Simulation summary

At the HSE06 level, ruthenium at the indium position in ordered In<sub>0.75</sub>Al<sub>0.25</sub>As [P-43m] (ordered alloy) (remark: spin-orbit coupling matters here, and is left out; less sure for a partly filled d or f shell; a lower state may be missing) shows a transition level above valence band (+1/0) of 0.59 eV and a transition level below conduction band (+1/0) of 0.45 eV.